Formula & Case & Theory & Remark & Result \\
\hline
surface reaction CH3CH2OH(ads) + F(ads) → CH3CH2O(ads) + HF(ads) on Mo(110) & - & rev-vdW-DF2 & - & stretched O-H bond length in the TS geometry (bond breaking) 1.83 Å; transition-state H–F distance for the bond being formed 0.97 Å; rigid-slab imaginary frequency at the first-order saddle point, given as a positive number 196 cm-1; net charge on the adsorbate at the saddle point (Bader partitioning) -0.72 e; ΔE_ZPE‡ for the forward reaction -0.06 eV \\
densified glassy SiO2 & one Cl2 molecule, TS geometry at one supercell's bottleneck, ringed by 9 Si and 9 O atoms and centred 1.83 Å from the nearest atom of the empty host, with a closest Cl–O contact of 2.48 Å & r2SCAN+rVV10 & the glass is a bond-switching model; for the intact gas, which may also react with the glass & ω_harm of the guest (highest mode, fixed host) 520 cm-1; 2nd highest guest harmonic frequency in the frozen-host approximation 300 cm-1; 3rd highest harmonic vibrational wavenumber of the guest in the rigid glass 260 cm-1; 4th highest harmonic vibrational wavenumber of the guest in the rigid glass 200 cm-1; 5th highest harmonic vibrational wavenumber of the guest in the rigid glass 190 cm-1 \\
low-density a-InGaZnO4 (ρ = 4.75 g/cm³) & O vacancy (charge +1; the missing O was bonded to 2 In and 1 Ga; nearest metals In at 1.8 Å, Ga at 2.0 Å, Zn at 3.0 Å, In at 3.1 Å and Ga at 3.4 Å) & r2SCAN & not checked against measurements; a learned potential made the glass; this form is never the stable one in HSE06 & rms EPR linewidth ΔB_rms (whole pattern, In, Ga and H hyperfine structure) 190.1 mT; overall ESR hyperfine broadening from In, Ga and H nuclei (standard deviation σ, single dominant nucleus excluded) 29.7 mT; fractional spin participation ratio in a supercell of approximately 170 atoms 0.049 \\
freestanding (010)-oriented monoclinic HfO2 (P21/c) thin film with a thickness of 6 cation layers & HCl adsorbed on both faces, 1 per 26 Å² on each & r2SCAN+rVV10 & not checked against measurements & surface energy σ (mean of both faces, relative to the crystal and free HCl at 0 K) 1.0 J/m2; excess energy over the bulk monoclinic (P21/c) polymorph and free HCl molecules at 0 K 267.0 meV per cation; [E(slab + n HCl) − E(bare slab) − n E(HCl)]/n -1.351 eV \\